| Formula | Symmetry | System | Functional | Remark | Result |
|---|---|---|---|---|---|
| Au (gold) | #225 | vacancy-mediated migration of Os, on Au's site, paired with a vacancy of Au | PBEsol on r2SCAN geometries | the same calculation in r2SCAN missed its lab check on differences between solutes; a moment differs between the k-meshes | activation energy of diffusion with equilibrium vacancies 2.46 eV; activation energy of diffusion at a fixed vacancy concentration 1.80 eV |
| NbSi2 (niobium disilicide) | #180 | vacancy-mediated migration of Be, on Si's site, paired with a vacancy of Si, rich limits set by the pure elements or spontaneous vacancies, ignoring other compounds | PBEsol on r2SCAN geometries | the same calculation in r2SCAN missed its lab check; diffusion in real samples may be far faster | activation energy of diffusion with equilibrium vacancies (Nb-rich) 2.74 eV; activation energy of diffusion with equilibrium vacancies (Si-rich) 3.73 eV |
| ZrC | Fm-3m | Mn migration by the vacancy mechanism, on Zr's site, paired with a vacancy of Zr, rich limits set by the pure elements or spontaneous vacancies, ignoring other compounds | RPBE on r2SCAN geometries | the same calculation in r2SCAN missed its lab check; a lower path may be missing; diffusion in real samples may be far faster | activation energy of diffusion with equilibrium vacancies (Zr-rich) 9.83 eV; activation energy of diffusion with equilibrium vacancies (C-rich) 8.96 eV |
| TiB2 | P6/mmm | Zr migration by the vacancy mechanism, on Ti's site, paired with a vacancy of Ti, rich limits set by the pure elements or spontaneous vacancies, ignoring other compounds | RPBE on r2SCAN geometries | the same calculation in r2SCAN missed its lab check; may not be converged with the cell's size; diffusion in real samples may be far faster | activation energy of diffusion with equilibrium vacancies (Ti-rich) 11.04 eV; activation energy of diffusion with equilibrium vacancies (B-rich) 7.93 eV |
| Ru2Al3 | #139 | vacancy-mediated migration of Sc, on Al's site, paired with a vacancy of Al, rich limits set by the pure elements or spontaneous vacancies, ignoring other compounds | r²SCAN | this method missed its lab check; an upper bound; diffusion in real samples may be far faster | activation energy of diffusion with equilibrium vacancies (Ru-rich) 3.23 eV; activation energy of diffusion with equilibrium vacancies (Al-rich) 4.51 eV |
| VN (vanadium mononitride) | #187 | vacancy-mediated migration of Si, on V's site, paired with a vacancy of V, rich limits set by the pure elements or spontaneous vacancies, ignoring other compounds | RPBE on r2SCAN geometries | the same calculation in r2SCAN missed its lab check; a structure wasn't relaxed in its final electronic state; diffusion in real samples may be far faster | activation energy of diffusion with equilibrium vacancies (V-rich) 5.92 eV; activation energy of diffusion with equilibrium vacancies (N-rich) 3.97 eV |
| Ti2AlC | P63/mmc | Be migration by the vacancy mechanism, on Al's site, paired with a vacancy of Al | optB86b-vdW on r2SCAN geometries | the same calculation in r2SCAN missed its lab check; diffusion in real samples may be far faster | activation energy of diffusion with equilibrium vacancies (against bulk Al) 3.78 eV |
| TiC | Fm-3m | Be migration by the vacancy mechanism, on C's site, paired with a vacancy of C, rich limits set by the pure elements or spontaneous vacancies, ignoring other compounds | r²SCAN | this method missed its lab check; diffusion in real samples may be far faster | activation energy of diffusion with equilibrium vacancies (Ti-rich) 1.97 eV; activation energy of diffusion with equilibrium vacancies (C-rich) 2.77 eV |
| TaC (tantalum monocarbide) | #225 | vacancy-mediated migration of Fe, on Ta's site, paired with a vacancy of Ta, rich limits set by the pure elements or spontaneous vacancies, ignoring other compounds | RPBE on r2SCAN geometries | the same calculation in r2SCAN missed its lab check; diffusion in real samples may be far faster | activation energy of diffusion with equilibrium vacancies (Ta-rich) 6.69 eV; activation energy of diffusion with equilibrium vacancies (C-rich) 6.27 eV |
| CoSi2 | Fm-3m | Hf migration by the vacancy mechanism, starting from Hf on Co's site and a vacancy of Co, whose lowest pair has Hf moved to Si's site, rich limits set by the pure elements or spontaneous vacancies, ignoring other compounds | PBEsol on r2SCAN geometries | the same calculation in r2SCAN missed its lab check; a structure wasn't relaxed in its final electronic state; an upper bound; diffusion in real samples may be far faster | activation energy of diffusion with equilibrium vacancies (Co-rich) 3.97 eV; activation energy of diffusion with equilibrium vacancies (Si-rich) 2.23 eV |
| Ru (ruthenium metal) | #194 | vacancy-mediated migration of Rh, on Ru's site, paired with a vacancy of Ru | r²SCAN | this method missed its lab check on differences between solutes | activation energy of diffusion with equilibrium vacancies 5.04 eV; activation energy of diffusion at a fixed vacancy concentration 2.22 eV |
| Pd2Si | P-62m | Be migration by the vacancy mechanism, on Pd's site, paired with a vacancy of Pd, rich limits set by the pure elements or spontaneous vacancies, ignoring other compounds | r²SCAN | this method missed its lab check; the whole cell distorts, so it may depend on the cell's size; diffusion in real samples may be far faster | activation energy of diffusion with equilibrium vacancies (Pd-rich) 2.44 eV; activation energy of diffusion with equilibrium vacancies (Si-rich) 1.41 eV |